crystal  case  theory  remark  static permittivity perpendicular to c (at fixed strain)  static permittivity along c (at fixed strain)
wurtzite AlN alloyed with B at 16.7% of the cation sites  (0001) film, 0% epitaxial strain, one Al$_{40}$B$_8$N$_{48}$ SQS supercell  DFT-PBEsol  not checked against measurements  8.98  10.50
wurtzite AlN with Mg on 16.7% of the cation sites and Ti on 16.7% of the cation sites  (0001) film at -2% biaxial strain, one quasi-random Al32Mg8Ti8N48 cell  r2SCAN+rVV10  not checked against measurements  9.08  10.88
wurtzite GaN co-doped with Zn (4.17% of cation sites) and Hf (4.17% of cation sites)  no applied stress, one SQS realization with cell contents Ga$_{44}$Zn$_2$Hf$_2$N$_{48}$  r2SCAN+rVV10  not checked against measurements  9.80  11.01
wurtzite AlN with Sc on 8.33% of the cation sites  (0001) film at +2% biaxial strain, one quasi-random Al44Sc4N48 cell  DFT-PBEsol  not checked against measurements  9.05  11.46
wurtzite AlN with Ca on 12.5% of the cation sites and Zr on 12.5% of the cation sites  stress-free, one quasi-random Al36Ca6Zr6N48 cell  r2SCAN+rVV10  -  9.65  12.29
wurtzite Al0.67Sc0.33N with C on 4.17% of the anion sites and O on 4.17% of the anion sites  stress-free, one quasi-random Al32Sc16C2N44O2 cell  DFT-PBEsol  -  10.16  15.25
wurtzite GaN co-doped with Zn (12.5% of cation sites) and Ti (12.5% of cation sites)  no applied stress, one SQS realization with cell contents Ga$_{36}$Zn$_6$Ti$_6$N$_{48}$  DFT-PBEsol  not checked against measurements  11.66  13.84
wurtzite Al$_{0.75}$Sc$_{0.25}$N doped with Zr (6.25% of cation sites), charge-compensated by cation vacancies (2.08% of cation sites)  (0001) film, +1% epitaxial strain, one Al$_{32}$Sc$_{12}$Zr$_3$N$_{48}$ SQS supercell  DFT-PBEsol  not checked against measurements  10.36  17.29
wurtzite AlN alloyed with Gd at 33.3% of the cation sites  no applied stress, one SQS realization with cell contents Al$_{32}$Gd$_{16}$N$_{48}$  DFT (LDA)  -  11.20  14.16
wurtzite AlN co-doped with Ca (8.33% of cation sites) and Hf (8.33% of cation sites)  (0001) film, -3% epitaxial strain, one Al$_{40}$Ca$_4$Hf$_4$N$_{48}$ SQS supercell  r2SCAN+rVV10  not checked against measurements  8.44  10.28
wurtzite Zn$_{0.67}$Mg$_{0.33}$O doped with Sc (4.17% of cation sites), charge-compensated by cation vacancies (2.08% of cation sites)  no applied stress, one SQS realization with cell contents Zn$_{29}$Mg$_{16}$Sc$_2$O$_{48}$  DFT (LDA)  not checked against measurements  7.53  10.11
wurtzite Al$_{0.67}$Sc$_{0.33}$N alloyed with Y at 8.33% of the cation sites  no applied stress, one SQS realization with cell contents Al$_{28}$Sc$_{16}$Y$_4$N$_{48}$  DFT-PBEsol  -  10.66  15.07
wurtzite Al0.75Sc0.25N with Zn on 2.08% of the cation sites and Zr on 2.08% of the cation sites  stress-free, one quasi-random Al34Sc12ZrZnN48 cell  DFT-PBEsol  -  9.87  13.21
wurtzite GaN with Zn on 8.33% of the cation sites and Nb on 4.17% of the cation sites  stress-free, one quasi-random Ga42Zn4Nb2N48 cell  DFT (LDA)  not checked against measurements  10.48  11.69
wurtzite Zn0.67Mg0.33O with Hf on 4.17% of the cation sites and compensating vacancies on 4.17% of the cation sites  stress-free, one quasi-random Zn28Mg16Hf2O48 cell  DFT-PBEsol  not checked against measurements  7.86  12.24
wurtzite AlN doped with Ge (12.5% of cation sites), charge-compensated by cation vacancies (4.17% of cation sites)  no applied stress, one SQS realization with cell contents Al$_{40}$Ge$_6$N$_{48}$  DFT-PBEsol  -  8.68  10.42
wurtzite GaN co-doped with Mg (4.17% of cation sites) and Hf (4.17% of cation sites)  no applied stress, one SQS realization with cell contents Ga$_{44}$Mg$_2$Hf$_2$N$_{48}$  DFT-PBEsol  not checked against measurements  10.25  11.58
wurtzite ZnO doped with In (12.5% of cation sites), charge-compensated by cation vacancies (6.25% of cation sites)  no applied stress, one SQS realization with cell contents Zn$_{39}$In$_6$O$_{48}$  r2SCAN+rVV10  not checked against measurements  9.20  11.35
wurtzite ZnO alloyed with Cd at 4.17% of the cation sites  no applied stress, one SQS realization with cell contents Zn$_{46}$Cd$_2$O$_{48}$  r2SCAN+rVV10  not checked against measurements  8.88  9.69
wurtzite GaN co-doped with Zn (12.5% of cation sites) and Hf (12.5% of cation sites)  no applied stress, one SQS realization with cell contents Ga$_{36}$Zn$_6$Hf$_6$N$_{48}$  DFT-HSE06  not checked against measurements  10.12  13.07
wurtzite GaN with B on 8.33% of the cation sites  (0001) film at +1% biaxial strain, one quasi-random Ga44B4N48 cell  r2SCAN+rVV10  not checked against measurements  10.10  10.97
wurtzite AlN with Y on 16.7% of the cation sites, with the dopants filling whole columns along c  stress-free, Al40Y8N48 cell  DFT-HSE06  -  9.13  11.06
wurtzite AlN co-doped with Sr (4.17% of cation sites) and Ti (4.17% of cation sites)  no applied stress, one SQS realization with cell contents Al$_{44}$Sr$_2$Ti$_2$N$_{48}$  DFT-r2SCAN  -  8.52  10.80
wurtzite AlN alloyed with B at 8.33% of the cation sites  (0001) film, -1% epitaxial strain, one Al$_{44}$B$_4$N$_{48}$ SQS supercell  DFT-r2SCAN  not checked against measurements  7.97  9.54